DFT results

Ga3AlPAs3 (space group P3m1), (11-20) facet, d_slab = 9.9 Å by DFT (LDA) => ionization potential 5.47 eV
RhAg8 (space group I4/mmm), neutral Ag-site vacancy (V(Ag)) (next to 10 Ag and 2 Rh), in the rhodium-rich limit, using a cell of 27 atoms by r2SCAN+D3(BJ)-ATM (remark: doubtful: it includes the strain energy of another functional's geometry) => defect formation energy 1.41 eV
Au7Ag2 (space group P-31m), neutral Ag vacancy, 27-atom cell, Au-rich by PET-OMAD-S (machine-learned potential) => defect formation energy 0.60 eV
Ta8Ag (space group I4/mmm) by PET-OMAD-S (machine-learned potential) => volume 17.6 Å³ per atom
SnSi5 (space group P3m1), As substituting for Si (site 5 of 10), 1 in 30 by BEEF-vdW => density of states within about 0.4 eV of the Fermi level 0.155 states/eV per atom
WNi2 (space group Immm), (110) facet, d_slab = 4.2 Å by HISS => density of states within about 0.2 eV of the Fermi level 0.562 states/eV per atom
Cd3Hg3Zn2Se8 (space group Cmm2), neutral Zn-site vacancy (V(Zn)) (site 1 of 2), 32-atom supercell, elemental reference states by r2SCAN+D3(BJ) (remark: doubtful: it includes the strain energy of another functional's geometry) => defect formation energy 3.41 eV
Zr3NbSi4C8 (space group Pm), neutral Zr on the Si site (Zr(Si)) (site 4 of 4), 32-atom supercell, elemental reference states by DFT (r2SCAN) => defect formation energy -0.07 eV